Calculated properties

GeHfO$_6$Zn$_2$ (R3) was studied in PBE0 (remark: doubtful: it includes the strain energy of another functional's geometry), where its ΔE$_{mix}$ vs. R3c ZnHfO$_3$ and R3c ZnGeO$_3$ equals -5.953 meV per atom.